Q: What does r2SCAN+rVV10 give for the LaS(100) [Fm-3m]/PtAl(110) [P213] interface?
A: The work of separation is 2.26 J/m², the shortest distance across is 2.47 Å and the contact potential is -2.78 eV.

Q: What does r2SCAN+rVV10 give for the WC(10-10) [P-6m2]/NiSi2(110) [Fm-3m] interface, lattice match 3?
A: The work of separation is 3.14 J/m², the shortest distance across is 1.83 Å and the contact potential is 0.755 eV.

Q: What does r2SCAN+rVV10 give for the InSe(0001) [P63/mmc]/Ag2BaSnSe4(010) [I222] interface?
A: The work of separation is 0.205 J/m², the shortest distance across is 3.48 Å and the interface dipole is -0.0683 eV.

Task: estimate the r2SCAN+rVV10 result for Fm-3m TiN(100) on I4/mmm K2HgO2(001) (remark: this method failed a lab check: work of separation).
Answer: work of separation 0.347 J/m²